Simulation summary

## V_O with NH added, near the amorphous HfO2/amorphous In2O3 interface, 0.6 Å into the a-In2O3 from interface 1
r²SCAN results
remark: one site in one model; shallow levels aren't counted; the passivant doesn't stay bonded at the defect; the defect moves or rebonds away from this site; includes a wider rearrangement of the stack; a more oxidized form may be more stable
stable charge with the Fermi level at the VBM of amorphous In2O3: 6 e